First-principles data

Task: estimate the DFT-r2SCAN result for ScTaSn (No. 129).
Answer: average partial charge on scandium by Bader partitioning 1.48 e, average partial charge on tantalum by Bader partitioning 0.17 e and average partial charge on tin by Bader partitioning -1.65 e

Q: What does DFT-r2SCAN give for BaGa2Al4 (No. 65)?
A: The average partial charge on barium by Bader partitioning is 1.19 e, the average partial charge on gallium by Bader partitioning is -1.33 e and the average partial charge on aluminum by Bader partitioning is 0.37 e.

Q: What does DFT-r2SCAN give for BiTiSe2 (P2/c)?
A: The average partial charge on bismuth by Bader partitioning is 0.34 e, the average partial charge on titanium by Bader partitioning is 1.63 e and the average partial charge on selenium by Bader partitioning is -0.99 e.

Q: What does DFT-r2SCAN give for PbAlTeO6 (No. 163)?
A: The average partial charge on lead by Bader partitioning is 1.82 e, the average partial charge on aluminum by Bader partitioning is 2.59 e, the average partial charge on tellurium by Bader partitioning is 3.43 e and the average partial charge on oxygen by Bader partitioning is -1.31 e.